Simulation summary

Calculations on Mg2SiSe4 in P-3m1 with MACE-MPA-0 (machine-learned potential) yield a formation energy of -0.89 eV per atom.
With r²SCAN, we obtain for monoclinic HgCd₃SeTe₃ in Cm a formation energy of -0.50 eV per atom.
With PBEsol, we obtain for hexagonal GdZnSi in P-6m2 a formation energy of -0.68 eV per atom.
Calculations on rhombohedral Si₄NbC₃N₂ in R-3m with SevenNet-0 (machine-learned potential) yield a formation energy of -0.09 eV per atom.
Calculations on rhombohedral PtCu₅Al in R3m with LDA (remark: doubtful: it includes the strain energy of another functional's geometry) yield a formation energy of -0.03 eV per atom.
With HSE06, we obtain for rhombohedral Sc₂In₂C in R-3m (remark: doubtful: it includes the strain energy of another functional's geometry) a formation energy of -0.55 eV per atom.
Calculations on tetragonal Li₂InICl₂ in I-42m with LDA yield a formation energy of -1.51 eV per atom.
Calculations on monoclinic La₄PdIrSn₈ in Cm with r²SCAN yield a formation energy of -0.78 eV per atom.